Computed values

[r2SCAN] α-germanium telluride (space group #160), sheared by +2.25% between the [0001] and [1-100] axes: wavenumber of the lowest-lying optical phonon at the Brillouin zone centre (negative if imaginary) = 103.6 cm⁻¹